compound; symmetry; case; theory; electronic density of states near the Fermi level (within about 0.2 eV) [states/eV per atom]
MoGeSi; I4mm; (110) surface, 9.2 Å film; PBE+D2; 0.546